Q: What does HSE06 give for three-coordinate Al bonded to three Si atoms in place of a dangling-bond C near the boundary between SiO2 and the ±(0001) faces of 4H-SiC (0.9 Å from the SiO2/4H-SiC(000-1) C-face interface (interface 2), on the 4H-SiC side) (remark: one site in one model; its depth differs with its charge; this method missed its lab check)?
A: The isotropic hyperfine coupling constant A_iso of the 27Al nucleus with the most spin density, charge state +3 is 1868.2 MHz.

Q: What does PBEsol give for a random distribution of Pd on the Ta sublattice of Ta (space group Im-3m) (3.0 defects per 100 lattice sites)?
A: The minimum Pd–Pd nearest-neighbor distance is 2.89 Å, the shortest Pd–Ta distance is 2.77 Å and the minimum Ta–Ta nearest-neighbor distance is 2.77 Å.

Q: What does r2SCAN give for O at an interstitial site in amorphous Ga-Zn oxide (Ga:Zn = 2:1 at. ratio) (site-averaged, EF at the CBM, relative to ½O2) (remark: a learned potential made the glass; not checked against measurements, and a related check on crystals missed)?
A: The E^f (q = 0) is 0.90 eV and the E^f (q = -2) is -1.87 eV.

Q: What does rev-vdW-DF2 give for an ordered monolayer of the amine C8H19N (R-NH2 → RNH2*, R = octyl) on pristine Rh(111) (packing density 5.36 molecules/nm², 1 per supercell)?
A: The number of gauche defects in the tails is 0 per cell, the average number of bonds anchoring the adsorbate to the surface is 1 per molecule and the bond length between the molecule's anchoring N atom and the substrate Rh is 2.16 Å.

Q: What does r2SCAN+rVV10 give for a gain peak (mostly the bend of CH bonded to two C and Hf) in the infrared difference spectrum (after less before, reacting groups only, field normal to the surface, 20 cm-1 line width) of the step O-H* + Hf(MeCp)2Me(OMe) → O-Hf(MeCp)2Me* + MeOH on alpha-cristobalite SiO2 (101) surface carrying 4.9 × 10¹⁴ single silanols/cm² (cell area 1.6 nm²) (remark: such values missed their lab check in r2SCAN+rVV10; the product may have lower forms)?
A: The ν̃_harm is 1255 cm⁻¹.

Q: What does HSE06 give for an indium-for-gallium substitution complexed with a gallium vacancy defect in β-Ga2O3 (space group C2/m) (charge -1, spin 1, on the Ga site with 4 O at a mean 1.84 Å and the Ga site with 6 O at a mean 2.00 Å, about Cs symmetry, nucleus: Ga with 6 O at 1.91 to 2.09 Å, 1.98 Å from the atom with the most spin, mean of 2 alike) (remark: the isotropic part lacks core polarization)?
A: The gallium-69 hyperfine parameter along the principal axis of weakest coupling is -42.0 MHz, the gallium-69 hyperfine parameter along the principal axis of second-strongest coupling is -42.3 MHz and the gallium-69 hyperfine parameter along the principal axis of strongest coupling is -42.8 MHz.

Task: estimate the rev-vdW-DF2 result for ring adsorbate cyclo[CH(SiI)CHCHCHCH] on TiSi2 (C54)(131) (Si/Ti-terminated, a < b < c) (remark: this method missed its lab check).
Answer: formation energy (gas-phase reference states: HI, SiH4, CH4, H2) 2.77 eV

Q: What does r2SCAN+rVV10 with HSE06 band edges give for interstitial Ni in galena (PbS) (space group Fm-3m) (remark: a lower state may be missing; a further charge may be stable; a charge may not be stable; this method missed its lab check)?
A: The maximum stable charge state is 2 e.

Q: What does B3LYP-D4/C-PCM with no outer waters give for [Cd(C2H7NO)(OH)(H2O)4]⁺ in aqueous solution (octahedral, singlet, ligand bound by 1 amine N, protonated at alcohol O; ligand, in any protonation state: ethanolamine)?
A: The Cd–N_amine bond distance is 2.333 Å, the r(Cd-OH) is 2.213 Å, the shortest Cd–O(water) distance is 2.396 Å and the Cd–H2O bond length (max) is 2.454 Å.

Q: What does r2SCAN+rVV10 give for I on S's site in 3R-MoS2 (space group R3m) (on the 3a site with 3 Mo neighbours at a mean 2.40 Å)?
A: The iodine Bader net charge at a total defect charge of +1 is -0.06 e, the iodine Bader net charge at a total defect charge of 0 is -0.12 e and the iodine Bader net charge at a total defect charge of -1 is -0.18 e.

Q: What does RPBE//r2SCAN+rVV10 give for the reaction CH3* + H* → CH4(g) (recombinative desorption) at two bonded surface atoms (Al-CH3 and As-H) on (110) surface of AlAs, otherwise clean (1.36 nm² supercell) (remark: r2SCAN+rVV10 missed its lab check on barriers; a higher saddle may lie on the way)?
A: The barrier height ΔE‡ is 1.31 eV and the back-reaction barrier from the surface-bound products is 1.59 eV.

Task: estimate the r2SCAN ΔSCF result for an O atom (neighbours Zn at 1.89 Å (which has 2 O), Zn at 1.92 Å (4 O), Zn at 1.95 Å (4 O); 2.8 Å from the defect) at an O vacancy (charge 0; the missing O was bonded to 4 Zn; nearest metals Zn at 1.4 Å, Zn at 1.4 Å, Zn at 1.7 Å, Zn at 3.1 Å and Zn at 3.4 Å) in a-GaZnO (Ga:Zn = 1:2) (remark: not checked against measurements; a learned potential made the glass).
Answer: O 1s XPS binding energy shift vs. the mean over O atoms in the defect-free film -0.91 eV